Within DFT (r2SCAN), rhombohedral B2CaMnO6 [R-3c] is found to have a G-modulus of 60 GPa and an E of 157 GPa.

The (20-21) surface of LaAl3C3 [P63mc] was studied in DFT (r2SCAN) (remark: may be polar), where its E_surf equals 1.4 J m-2.

Within DFT (r2SCAN), BaCu2Au3 [P6/mmm] is found to have a magnetic moment of 0.0 μB/atom.

trigonal NiO14Re2TeZn2 [P-3] was studied in r2SCAN+rVV10, where its bulk modulus equals 63 GPa.